r2SCAN-D4//ωB97X-D3(BJ) gives the gas-phase dissociative electron attachment e⁻ + MgH(OEt) → Mg(OEt)⁻ + H (remark: not checked against measurements) a thermodynamic threshold energy at 0 K of 1.72 eV.
transition-state theory on r2SCAN+rVV10 gives the reaction O-H* + Hf(MeCp)2Me2 → O-Hf(MeCp)2Me* + CH4 (Hf(MeCp)2Me2 = dimethylbis(methylcyclopentadienyl)hafnium) at a full inhibitor layer of acetic acid (bound by AcOH + OH* → C2H3O2* + H2O; 6.7 per nm²), less one molecule per cell, on amorphous HfO<sub>2</sub> surface bearing 6.7 OH groups per nm² (lateral cell area 1.19 nm², under 10 Pa of gas) (remark: not checked against measurements; a surface atom is drawn up, over an unknown barrier; an unconfirmed saddle; one patch of a glass that a learned potential made; with estimated vibrations) a k<sub>B</sub> T² d ln k/dT for the reaction from the adsorbed state at 250 °C of 1.37 eV, a log10 of the first-order pre-exponential factor for reaction of the adsorbed species in s⁻¹ at 250 °C of 12.4, a log10 of the surface reaction rate constant relative to the adsorbed state, k in s⁻¹, T = 250 °C of -0.7, a log10 of the reverse rate constant in s⁻¹ at 250 °C of -11.4 and a log10 of the reaction probability per surface collision at 250 °C of -12.5.
r2SCAN+rVV10 predicts that In single atom on defective free-standing 1H-MoS<sub>2</sub> monolayer with a seven-atom vacancy (1 Mo + its 6 S neighbours) (in its adsorbed configuration) (remark: this method missed its lab check) has a distance from the sheet's mid-plane of 0.00 Å.
r²SCAN predicts that a C–B defect pair (C<sub>i</sub>–B<sub>Si</sub>) in diamond cubic silicon (charge +1, C3v symmetry, local vibrational mode: the 2nd highest of 2) (remark: the structure may be metastable in r2SCAN) has a ¹²C→¹³C isotope shift of the harmonic frequency for the defect's C atom of -10.2 cm^-1, an isotopic shift Δν in the harmonic approximation (¹⁰B relative to ¹¹B at the B atom of the defect) of 5.3 cm^-1 and a Δω<sub>harm</sub> (²⁸Si→³⁰Si, one Si at 1.91 Å from defect B) of -7.6 cm^-1.
r²SCAN gives O-site H (H_O) in an amorphous InGaZnO<sub>4</sub> model cooled at 270 K/ps (H bound to Zn/Ga at 1.65/1.70 Å, q = 0, no O closer to H than the one at 2.43 Å) (remark: a learned potential made the glass) a Bader charge of H of -0.43 e.
PW6B95-D3(BJ)//ωB97X-D3(BJ) gives the gas-phase abstraction Mo(N(CH3)2)4 + OH → Mo(CH3NCH2)(N(CH3)2)3 + H2O (remark: the same calculation in ωB97M-V missed its lab check on activation energies; spin-contaminated; part of the path wasn't followed, so the barrier may be higher) a ΔH‡(298 K) relative to separated reactants on the doublet surface of -156.0 kJ mol⁻¹.
TASK on r2SCAN geometries predicts that InP (F-43m) at 6.25% Si occupancy of the In site (1.2×10²¹ Si atoms per cm³) (neutral dopant repeated periodically, cell clamped at the dopant-free r2SCAN+rVV10 lattice, SO coupling ignored) (remark: not checked against measurements) has an Ω<sub>cell</sub> × rms electron–dopant matrix element M<sub>kk</sub>′ for k and k′ 1.07 Å⁻¹ apart at 0.81 eV from the band edge of 32 eV Å³.
optB88-vdW//rev-vdW-DF2 predicts that the elementary step MoO<sub>2</sub>Cl<sub>2</sub>* + Al* → MoO<sub>2</sub>Cl* + AlCl* on Mo(110) (remark: this method puts whole depositions too far uphill) has a ΔE of reaction with adsorbates at infinite separation of -0.10 eV.
HSE predicts that V_O + H near the interface of a-Al<sub>2</sub>O<sub>3</sub> on a-InGaZnO<sub>4</sub> (at a depth of 2.0 Å in amorphous Al<sub>2</sub>O<sub>3</sub> from interface 2) (remark: one site in one model; shallow levels aren't counted; the passivant doesn't stay bonded at the defect; a nearby site is lower; a lower state of another sort isn't counted; includes a wider rearrangement of the stack) has a lowest-formation-energy charge state across the whole amorphous InGaZnO<sub>4</sub> band gap of 3 e.
harmonic transition-state theory on rev-vdW-DF2 predicts that the reaction CH3CHCHC(CH3)O* → CH3CCHC(CH3)O* + H* on Al/Sc-terminated Al3Sc(111) (remark: this method missed its lab check on barriers) has a log₁₀ of the forward rate constant k<sub>f</sub> (s⁻¹) at 200 °C of 5.3, a log₁₀ of the forward rate constant k<sub>f</sub> (s⁻¹) at 300 °C of 6.7, a log₁₀ of the forward rate constant k<sub>f</sub> (s⁻¹) at 400 °C of 7.7, a log10 of the backward rate constant in site⁻¹ s⁻¹ at 300 °C and unit coverages of 4.2 and a log10 of the reaction probability per gas-surface collision at 300 °C of 0.0.
rev-vdW-DF2//r2SCAN+rVV10 predicts that the etch step *RuF + *F → RuF2(g) (the Ru is an adatom, and takes F from the terrace) on Ru(0001) with 1.0 F per nm² on its terrace (1.01 nm² cell) (remark: not checked against measurements; a higher saddle may lie on the way; the open-shell product is less sure) has an overall barrier including desorption (largest rise from any state to a later one) of 4.57 eV.
LC-ωPBE-D3(BJ)/SMD//B3LYP-D4 gives Zr-O bond breaking by Cl⁻(aq) in ZrO<sub>2</sub> modeled as a Zr(OH)<sub>3</sub>-OZr(OH)<sub>3</sub> cluster (with 3 extra explicit water molecules and 1 M etchant, route where the new group first attaches to the metal) (remark: this method missed its lab check; the metal has fewer neighbors than in many solids, so may react far more easily than its film; the metal may hold too few waters; ωB97M-V's barriers on metals are below measured ones; forms with a further bridge, which can be much lower, were left out) a Δ‡G at 25 °C (greatest increase from the reactants or any preceding local minimum) of 53.2 kJ mol⁻¹ and a log10 of the reaction rate per bond in 1/s from the Eyring equation at 25 °C with 1 M etchant of 3.5.
DLPNO-CCSD(T)/CBS//B3LYP-D4 plus ωB97M-V/SMD solvation predicts that the aqueous cleavage of the Si-Si bond of SiH3-SiH3 (a cluster model of silicon) by F⁻ (plus 3 explicit H2O, etchant conc. 1 M, proceeding associatively) (remark: this method missed its lab check) has a Δ‡G at 25 °C (greatest increase from the reactants or any preceding local minimum) of 98.0 kJ mol⁻¹ and a log10 of the reaction rate per bond in 1/s from the Eyring equation at 25 °C with 1 M etchant of -4.4.
transition-state theory on RPBE gives Ru/Co(0001) (single adatom, 3% biaxial tensile strain) (remark: not checked against measurements) a hop frequency per pathway in the easiest direction at 25 °C of 2e+10 s⁻¹ and a hop frequency per pathway in the easiest direction at 100 °C of 5e+10 s⁻¹.
RPBE//rev-vdW-DF2 gives the reaction SiClF3* → SiClF2* + F* on Ni-terminated δ-Ni2Si(100) (axes b < a < c) (remark: DFT didn't follow the whole path) a transition-state energy referenced to the vapor-phase reactant of 1.17 eV.
transition-state theory on r2SCAN+rVV10 with PBEsol's prefactor predicts that Rh/Rh(100), single adatom at a close-packed step (remark: this method missed its lab check on barriers; the program warned about an electronic state; the slab's magnetism may be an artefact; the prefactor is assumed, and may be tenfold off) has a push-out rate per path for descending the step at 25 °C of 1e-05 s⁻¹, a push-out rate per path for descending the step at 100 °C of 0.033 s⁻¹, a push-out rate per path for descending the step at 250 °C of 320 s⁻¹ and a push-out rate per path for descending the step at 400 °C of 52000 s⁻¹.